DFT (r2SCAN) predicts that an O atom (bonded to 1 Ga and 3 Zn; 2.68 Å from the defect) at interstitial H (charge -1; as a hydroxyl; nearest metals Ga at 2.4 Å, Zn at 2.6 Å, Zn at 2.7 Å, Zn at 2.8 Å and Zn at 2.8 Å) in amorphous Ga-Zn oxide (Ga:Zn = 1:5) (remark: not checked against measurements; a learned potential made the glass; metals trap two of the electrons, and in HSE06 such forms are almost never as stable as charge +1; includes a lasting rearrangement of the glass; without the cell's charged background, about 0.2 eV higher per unit of positive charge; with the core hole its sign may differ) has an initial-state O 1s binding-energy shift (relative to its element's mean in the defect-free film) of 0.20 eV and an initial-state O 1s binding-energy shift (relative to the same atom without the defect) of 0.14 eV.
rev-vdW-DF2 predicts that the band of the Si-O stretch of OH bonded to Si (mixed with the bend of OH bonded to Si; motion of the slab's own bonds; the higher in wavenumber of 2 such; 2 modes per cell) at the reacting site after the step O-Ru(C5H5)* + H2O + H2O → O-Ru(OH)* + CpH + H2O (earlier: RuCp2 binds at O-H and loses Cp as CpH) on hydroxylated α-cristobalite SiO2(101) (single silanols, 4.9 OH/nm²) (1.6 nm² supercell) (remark: such values missed their lab check in r2SCAN+rVV10; the product may have lower forms) has a harmonic wavenumber (intensity-weighted mean) of 921 cm-1.